Calculated properties

With r²SCAN ΔSCF on r²SCAN+rVV10 geometries, we obtain for a C atom (in C2H6N; bonded to 3 H and N; one of 2 alike) of the adsorbed product of the step ZrCp(NMe2)3 → Zr(C5H5)(NMe2)2* + NMe2* on pristine (1̄11) facet of m-HfO₂ (surface coverage 0.76 nm⁻²) (remark: not checked against measurements; the product may have lower forms) a carbon 1s binding energy minus that of carbon bonded to 3 hydrogen atoms and one nitrogen atom in gaseous ZrCp(NMe2)3 of -0.51 eV, an initial-state part of the C 1s shift (relative to C bonded to 3 H and N in gaseous ZrCp(NMe2)3) of 0.54 eV and a final-state (screening) component of the C 1s core-level shift relative to C bonded to 3 H and one N neighbour in gaseous cyclopentadienyltris(dimethylamino)zirconium of -1.05 eV.